Calculated properties

- monoclinic BaPd$_2$Se$_4$ (011) in P2$_1$/m: DFT (r2SCAN) (remark: may be polar) E$_{surf}$ 0.59 J/m2
- monoclinic RhSb$_2$ (001) in P2$_1$/c: DFT (r2SCAN) E$_{surf}$ 0.94 J/m2
- tetragonal AgHg$_2$InSe$_4$ (001) in I$\bar{4}$2m: r2SCAN+rVV10 E$_{surf}$ 0.24 J/m2
- cubic Ta$_2$VOs (110) in Fm$\bar{3}$m: DFT (r2SCAN) E$_{surf}$ 2.90 J/m2